First-principles data

Q: What does HSE06 give for a Si(B)-V(B) pair in cubic boron nitride (charge -1, spin 1/2, about Cs symmetry, nucleus: N with 3 B at 1.47 to 1.48 Å, 2.8 Å from the atom with the most spin, mean of 2 alike)?
A: The PAW-sphere p spin population of the atom is 0.028 electrons.

Q: What does HSE06 give for a Mg(Ga)-Sn(Ga) pair in beta-gallium(III) oxide (charge +1, spin 1/2, on the Ga site with 6 O at a mean 2.00 Å and the Ga site with 6 O at a mean 2.00 Å, about C1 symmetry, nucleus: O with 2 Ga at 1.92 to 2.09 Å and 1 Mg at 2.12 Å, with the most spin)?
A: The PAW-sphere p spin population of the atom is 0.694 electrons.

Task: estimate the HSE06 result for a P(Si)-V(Hf) pair in hafnon (hafnium orthosilicate) (charge 0, spin 1/2, about C1 symmetry, nucleus: O with 1 Si at 1.70 Å and 1 Hf at 2.36 Å, with the most spin) (remark: this charge is never the stable one).
Answer: PAW-sphere p spin population of the atom 0.699 electrons

Task: estimate the HSE06 result for a Zn(In)-Zr(In) pair in bixbyite indium(III) oxide (charge +1, spin 1/2, on the In site with 6 O at a mean 2.19 Å and the In site with 6 O at a mean 2.19 Å, about C1 symmetry, nucleus: O with 1 Zn at 2.05 Å and 3 In at 2.19 to 2.24 Å, 2.86 Å from the atom with the most spin).
Answer: PAW-sphere p spin population of the atom 0.038 electrons

Task: estimate the HSE06 result for the Ru(Zr) defect in monoclinic zirconium dioxide (charge +1, spin 3/2, about C1 symmetry, nucleus: O with 1 Ru at 2.04 Å and 3 Zr at 2.19 to 2.34 Å, 2.04 Å from the atom with the most spin).
Answer: PAW-sphere p spin population of the atom 0.055 electrons

Task: estimate the HSE06 result for a F(O)-V(O) pair in theta-aluminum oxide (charge 0, spin 1/2, on the O site with 3 Al at a mean 1.83 Å and the O site with 3 Al at a mean 1.79 Å, about C1 symmetry, nucleus: O with 4 Al at 1.79 to 2.04 Å, 3.06 Å from the atom with the most spin).
Answer: PAW-sphere p spin population of the atom 0.027 electrons

Task: estimate the HSE06 result for a Si(Al)-V(Al) pair in w-aluminum nitride (charge -1, spin 1/2, about C1 symmetry, nucleus: N with 3 Al at 1.87 to 1.88 Å, with the most spin).
Answer: PAW-sphere p spin population of the atom 0.518 electrons

Task: estimate the HSE06 result for Ta on Hf's site next to interstitial H in HfZrO4 (Pc) (polar orthorhombic phase, Hf and Zr in alternate (001) planes, charge +1, spin 1/2, about C1 symmetry, nucleus: O with 1 Ta at 2.05 Å, 1 Zr at 2.15 Å, 1 Hf at 2.17 Å and 1 H at 2.18 Å, 2.05 Å from the atom with the most spin) (remark: this charge is never the stable one).
Answer: PAW-sphere p spin population of the atom 0.004 electrons